Computed values

OH⁻-mediated Sn–O bond scission in the SnO model cluster Sn(OH)-OSnOH in water, hydrolysis in 1 M etchant with 3 extra explicit solvent waters
functional: PBE0-D3(BJ)/SMD//B3LYP-D4
remark: this method missed its lab check; includes the metal's uptake of water; the metal may hold too few waters; forms with a further bridge, which can be much lower, were left out
Gibbs energy of the reactant complex relative to the separated reactants (25 °C): -92.3 kJ/mol
Gibbs energy of the product complex relative to the separated reactants (25 °C): -76.1 kJ/mol

tetragonal HfO2:Sc,Mo (P42/nmc, 6.25% Sc and 3.12% Mo relative to all cations), fully relaxed Hf29Sc2MoO64 supercell, one special quasi-random structure
functional: r²SCAN+rVV10
remark: this method missed its lab check
energy relative to the polar Pca21 phase: 59.8 meV per formula unit

beta-Si3N4 (10-10) (clean surface), surface N atom (bonded to 4 Si; 1.9 Å below the adsorbate-free surface's top heavy atom) beside intact adsorbed aniline, surface concentration Γ = 0.76 nm⁻²
functional: r²SCAN on r²SCAN+rVV10 geometries
remark: at best metastable, as a reacted form is lower; a bond of the surface opens
Bader charge of N (ground state): -2.29 e
Bader charge of N (with the core hole, counting its charge): -1.75 e

antipolar orthorhombic (Pbca) ZrO2 where Ca occupies 3.12% of the cation sites and the O sublattice has 1.56% compensating and 3.12% uncompensated vacancies, fully relaxed Zr31CaO61 supercell, one special quasi-random structure
functional: r²SCAN+rVV10
remark: not checked against measurements
shortest edge of the pseudocubic cell: 5.035 Å
middle edge of the pseudocubic cell: 5.084 Å
longest edge of the pseudocubic cell: 5.260 Å

4H-SiC (P63mc), Cl on C's site next to a vacancy of Si, on the hexagonal site of Si and the quasi-cubic site of C, net spin 1 μB at charge +2 and 2 μB at charge +1
functional: HSE
remark: the spin is unsure; may be a broken-symmetry spin state; such values missed their lab check
relaxation energy (charge +2, from the geometry of charge +1): 0.28 eV
Huang Rhys factor (charge +2, from the geometry of charge +1): 4.5
effective phonon energy (charge +2, along the +2/+1 configuration coordinate): 51 meV
relaxation energy (charge +1, from the geometry of charge +2): 0.27 eV
Huang Rhys factor (charge +1, from the geometry of charge +2): 4.5
effective phonon energy (charge +1, along the +2/+1 configuration coordinate): 50 meV

Ni_n (n = 5) on bare rutile-phase TiO2(110), lowest-energy flat-lying configuration
functional: r²SCAN+rVV10
remark: depends on the slab's thickness
shortest Ni-Ni distance within the cluster: 2.43 Å
shortest distance to a surface O atom: 1.96 Å
net Bader charge on the cluster: 1.23 e
net Hirshfeld spin moment on the cluster: 0.0 μB
adhesion energy against the free cluster frozen in this shape (positive if bound): 7.90 eV

amorphous In-Ga-Zn-O (In:Ga:Zn = 1:3:6), O atom (bonded to 1 In, 1 Ga and 1 Zn; to 1 In, 1 Ga and 2 Zn without the defect; 2.62 Å from the defect) at an O vacancy holding one H (charge -1; as H on metal; the missing O was bonded to 3 In and 1 Zn; nearest metals In at 2.1 Å, Zn at 2.3 Å, In at 2.4 Å, In at 2.4 Å and In at 3.1 Å)
functional: HSE06 on r²SCAN geometries
remark: such values missed their lab check; a learned potential made the glass; it may ionize in a larger cell; metals trap two of the electrons, and in HSE06 such forms are almost never as stable as charge +1
quadrupole coupling C_Q of ¹⁷O: 3.91 MHz

C (Fd-3m), N on C's site next to O on C's site, charge 0, spin 1/2, about Cs symmetry, nucleus: O with 2 C at 1.39 Å, part of the defect, 2.01 Å from the atom with the most spin
functional: HSE
isotropic ¹⁷O hyperfine coupling a: -214 MHz
axial ¹⁷O hyperfine coupling b (A∥ = a + 2b): -14.8 MHz
quadrupole coupling eQVzz/h of ¹⁷O: -12.9 MHz
field-gradient asymmetry η: 0.80
net spin on the atom (in its Voronoi cell): 0.102 electrons
net s spin on the atom (in its PAW sphere): 0.022 electrons

one tantalum atom adsorbed on a 1T-phase ZrS2 monolayer
functional: r²SCAN+rVV10
remark: may depend on the cell and k-mesh
distance to the nearest S atom (at the easiest hop's saddle): 2.28 Å
height above the clean surface's outermost atom (at the easiest hop's saddle): 0.32 Å
Bader charge (at the easiest hop's saddle): 1.16 e
magnitude of its Hirshfeld spin moment (at the easiest hop's saddle): 0.05 μB

a-Ga-Zn-O (cation ratio Ga:Zn = 1:1), O atom (bonded to 2 Ga and 1 Zn; 2.70 Å from the defect) at an O vacancy (charge 0; the missing O was bonded to 2 Ga and 1 Zn; nearest metals Ga at 1.2 Å, Ga at 1.6 Å, Zn at 2.1 Å, Zn at 2.8 Å and Ga at 3.2 Å)
functional: r²SCAN
remark: not checked against measurements; a learned potential made the glass; with the core hole its sign may differ
initial-state O 1s binding-energy shift (relative to its element's mean in the defect-free film): -0.05 eV
initial-state O 1s binding-energy shift (relative to the same atom without the defect): -0.12 eV

initially bare amorphous HfO2 surface with O replaced by 2 Cl (2.5 per nm²), recoil ejection of HfCl4 from the surface, whole-group outward normal kick of HfCl4 (shared ligands counted), surface bonds 2 Hf-O + 4 Cl-Hf, Hf depth 2.38 Å below the highest atom, 1.19 nm² cell at 0 K
functional: PBEsol on r²SCAN geometries
remark: not checked against measurements; a learned potential made the glass
frozen-atom removal energy (to take neutral HfCl4 far away with every atom frozen): 13.55 eV

N2H4 adsorbed on Ru(10-15) precovered with 1.8 acac per nm², 1.69 nm² cell, acac: acetylacetonate
functional: RPBE//rev-vdW-DF2
remark: the same calculation in rev-vdW-DF2 missed its lab check on clean surfaces
adsorption energy (negative if bound): -1.25 eV